Simulation summary

Q: What does r²SCAN+D3(BJ) give for In2AlGaTe4 (space group P3m1)?
A: The theoretical band gap is 0.84 eV.

Q: What does DFT-PBE give for Bi2LaFeO6 (space group R3) (remark: doubtful)?
A: The hole mass (harmonic mean over directions) is 2.140 m_e.

Task: estimate the DFT-PBEsol result for the (11-20) surface of ordered ZnS0.75Te0.25 (space group P3m1) (slab thickness = 3.9 Å).
Answer: electron affinity 3.03 eV

Task: estimate the DFT-PBEsol result for a (100) film of ReCoB (about 8 Å thick, with Pd for the outermost Co).
Answer: mean distance to the nearest neighbour 2.143 Å, height between the outermost atoms 7.894 Å and distance from a replaced site to the nearest atom of the rest of the film 2.118 Å

Q: What does DFT-PBEsol give for a neutral Ti vacancy in C54 TiSi2 (space group Fddd) (36-atom cell)?
A: The density of states within about 0.4 eV of the Fermi level is 0.412 states/eV per atom.

Task: estimate the DFT-PBE result for tetragonal TlInTe2 (space group I4/mcm).
Answer: formation energy -0.36 eV per atom

Q: What does DFT (LDA) give for a free-standing 2D crystal of WMo2S3Se3 (space group Cm) (1-layer-thick film)?
A: The hole mass (harmonic mean over directions) is 0.597 m_e.

Q: What does DFT-PBEsol give for TiNi (nitinol) (space group P4/mmm) (remark: doubtful: the cell and its end members may not have kept one structure)?
A: The energy of mixing from Ti and Ni in the Fm-3m structure is -395.7 meV/atom.

Task: estimate the DFT-PBEsol result for Ag2PbSiS4 (space group Aem2).
Answer: formation energy -0.30 eV per atom

Task: estimate the DFT-PBE result for 2H-AuAlO2 (space group P63/mmc) (remark: doubtful).
Answer: lattice constant c 12.42 Å

Q: What does DFT (LDA) give for a neutral Te monovacancy (site 1 of 4) in a sheet of MoTe4Br (36 atoms per supercell)?
A: The electron affinity is 4.43 eV.

Q: What does DFT-PBE give for the (10-10) surface of hexagonal zinc selenide (slab thickness = 3.5 Å)?
A: The theoretical smallest direct gap is 2.569 eV.
Experiment gives bulk ZnSe (wurtzite, P63mc) a band gap of 2.83 eV.

Q: What does DFT (r2SCAN) give for a thin (101)-oriented layer of TiH2 (titanium hydride) (around 8 angstroms thick, outermost hydrogen swapped out for chlorine)?
A: The density of states within about 0.2 eV of the Fermi level is 0.369 states/eV per atom.

Q: What does PBE+D3(BJ)+SOC give for the (111) surface of antifluorite lithium telluride (slab thickness = 11.2 Å)?
A: The electron affinity is 1.67 eV.

Task: estimate the DFT-PBEsol result for substitutional W on the Ta site (3-fold site) in ordered Ta0.5Nb0.5N (space group P-6) (dopant: W, 11.1%).
Answer: density of states within about 0.4 eV of the Fermi level 0.163 states/eV per atom

Q: What does DFT (LDA) give for CdBi2O6 (space group Pmn21) (remark: doubtful: the gap is so narrow that the bands may be crossed or inverted)?
A: The theoretical band gap is 0.10 eV.